r²SCAN+rVV10 predicts that the reaction Si2H6(g) → SiH3* + SiH3* (dissociative adsorption; the two halves go to facing atoms of two dimer rows) at whichever two nearby dimer atoms give the lowest path (bare Si and bare Si) on clean Si(001)-2×1 (4-dimer supercell) (slab model with a 1.18 nm² lateral cell) (remark: a state with two lone dangling bonds may have a lower, spin-polarized form; its electronic state is in doubt) has a ZPE(product) − ZPE(separated reactants) of 0.06 eV.
r²SCAN+rVV10 gives the etch step (*Ge)2(*GeH)SiH + F2(g) → (*Ge)(*GeH)SiHF + *GeF (F2 breaking the Si-Ge back bond) on (100) surface of Si0.5Ge0.5 in the 2×1 reconstruction with one H at each end of every dimer (attack on the 2.39 Å bond of the Si with pre-reaction bonds to H (1.49 Å) and Ge (2.38, 2.39, 2.45 Å), in a cell of 1.22 nm²) (remark: one random arrangement of the alloy) a ZPE correction to ΔE_rxn (product relative to separated reactants) of 0.06 eV.